Calculated properties

When gaseous InCl3(OMe2) (name: trichloro(dimethyl ether)indium) is calculated with binary-encounter-Bethe (BEB) theory on G0W0 levels//ωB97X-D3(BJ) (remark: not checked against measurements), the electron ionization (EI) cross-section peak energy is 75 eV.
We ran r2SCAN meta-GGA on wz-AlN:Zn,Hf with 8.33% Zn and 8.33% Hf as percentages of all cation sites ((0001) layer under equibiaxial strain of 0%, one Al40Zn4Hf4N48 special quasi-random cell, domain-wall-free polarity inversion through the h-BN-like layered structure) (remark: not checked against measurements) and found that its ΔEsw (switching barrier) is 363.1 meV per formula unit, its end-point energy difference of the switching path (final minus initial) at fixed dopant arrangement is 2.3 meV per formula unit and its Ps along c (ΔP/2) is 125.5 μC/cm2.
When OH adsorbed on α-cristobalite SiO2(101) with 4.9 Cl per nm² (coverage 0.61 per nm², intact) is calculated with ωB97M-V//r2SCAN+rVV10 (remark: not checked against measurements; at best metastable, as a reacted form is lower in r2SCAN+rVV10), the adsorption energy E_ads (negative = exothermic) is -0.14 eV.
We ran RPBE on r2SCAN geometries on Rh diffusing by the vacancy mechanism in hexagonal CMo (P-6m2, hexagonal) (on the C sublattice, in a pair with one C vacancy) (remark: not checked against measurements; an upper bound; activation energies built on it missed their lab check) and found that its activation energy for migration within the (001) plane is 2.69 eV, its Em (3D), upper bound is 4.18 eV and its E_saddle,max (solute hops) − E_min (solute–vacancy pair) is 1.10 eV.